DFT results

## SbNiF6 (R-3), at 3 GPa
HSE06 results
magnetic moment: 0.12 μB/atom